Computed values

At the r2SCAN+rVV10 with HSE06 band edges level, the point defect S_F in ZrSnF6 in #13 (site 4g at 0.24 0.31 0.42, in the growth that favours it most) (remark: further charges may be stable) shows a midgap formation energy of 1.91 eV.
At the r²SCAN level, the (101) face of RbLiO in #62 (terminated by 2 Rb over O) shows an outward shift δz of outer Rb atoms with respect to mid-slab of -0.04 angstrom.
According to HSE06, a random alloy of ZnSiAs1.5P0.5 in I-42d has an Ec(k ≈ (0.07, 0, 1)) − E_VBM of 1.95 eV and a band gap to the lowest conduction band at (0.5, 0.5, 0) on the Brillouin zone boundary of 2.17 eV.
At the r2SCAN+rVV10 with HSE06 band edges level, N on Br's site in ThNBr in P4/nmm (remark: further charges may be stable) shows an unpaired-electron count n_unp at a net charge of +4 of 0.00, an unpaired-electron count n_unp at a net charge of +3 of 1, an unpaired-electron count n_unp at a net charge of +1 of 1, an unpaired-electron count n_unp at a net charge of 0 of 0.00 and an unpaired-electron count n_unp at a net charge of -2 of 0.00.
At the r2SCAN with HSE06 band edges level, the point defect C_i in rhombohedral tetraaluminium tricarbide in #166 shows an acceptor ionization energy (-/0) of 1.43 eV, an Ec − ε(-/0) of 0.73 eV, an ε(2-/-) − Ev of 1.59 eV and an Ec − ε(2-/-) of 0.57 eV.
According to r2SCAN with HSE06 band edges, the point defect Zr_Y in YBS3O12 in #15 has a zero-phonon line (ZPL) for hole capture at q = 0 of 4.55 eV, a relaxation energy for hole capture in charge state 0 of 0.97 eV, an average phonon energy for hole capture in charge state 0 of 106 meV, a Huang–Rhys factor (lower bound) for hole capture in the 0 charge state of 9.1, a classical NMP hole-capture barrier (initial charge state 0) of 3.33 eV and an emission peak energy for radiative hole capture in charge state 0 of 3.59 eV.
According to HSE06, the point defect Cl_S in rock-salt barium monosulfide in #225 has an ε(0/+) − Ev of 3.08 eV and a donor ionization energy (0/+) of 0.04 eV.
At the r2SCAN with HSE06 band edges level, In vacancy in Ra2In2O5 in Ima2 (site 4b at 0.25 0.56 0.02) (remark: further charges may be stable) shows an unpaired-electron count n_unp at a net charge of +2 of 1, an unpaired-electron count n_unp at a net charge of +1 of 0.00, an unpaired-electron count n_unp at a net charge of 0 of 1, an unpaired-electron count n_unp at a net charge of -1 of 0.00 and an unpaired-electron count n_unp at a net charge of -3 of 0.00.
At the r²SCAN level, the (001) surface of Zn2GeSiP4 in I-4 (ending in half a plane of P over ZnGe, from the bulk band edges) shows a CBM depth below vacuum of 4.28 eV.
At the r²SCAN level, the (001) face of Ba3Sc2O7 in #139 (terminated by O over Ba) shows an outward shift δz of outer O atoms with respect to mid-slab of -0.02 angstrom.
According to r2SCAN with HSE06 band edges, the point defect V_Ac in TmAcWO6 in #149 (in the growth that favours it most) has a midgap formation energy of 3.06 eV.
According to r2SCAN with HSE06 band edges, the point defect V_B in RbZn4(BO3)3 in #13 (site 2f at 0.5 0.65 0.25) (remark: further charges may be stable) has an emission linewidth at 300 K for hole capture by the -2 charge state of 0.75 eV.
According to r2SCAN+rVV10 with HSE06 band edges, the point defect V_As in Cd2SnSiAs4 in #82 has a zero-phonon line (ZPL) for hole capture at q = 0 of 0.54 eV, a relaxation energy for hole capture in charge state 0 of 0.20 eV, an average phonon energy for hole capture in charge state 0 of 20 meV, a Huang–Rhys factor (lower bound) for hole capture in the 0 charge state of 10.3, a classical NMP hole-capture barrier (initial charge state 0) of 0.14 eV and an emission peak energy for radiative hole capture in charge state 0 of 0.33 eV.
At the r2SCAN+rVV10 level, Zn3In2F8 in #12 shows an E_exfol of 12.4 meV/Å², an energy of exfoliation of 30 meV/atom, an ionisation energy of the monolayer of 6.19 eV and a depth of the monolayer conduction band minimum below the vacuum level of 2.26 eV.
According to r2SCAN+rVV10, the (100) surface of SnSO4 in Pnma (ending in O (out of SO) over S (out of SO) and 2 O) has an outward shift δz of outer O atoms with respect to mid-slab of -0.18 angstrom.
According to r2SCAN+rVV10 with HSE06 band edges, the point defect V_O in tetragonal tin(II) oxide (in the growth that favours it most) (remark: further charges may be stable) has an E_f(q = 0, EF = E_VBM) of 1.43 eV.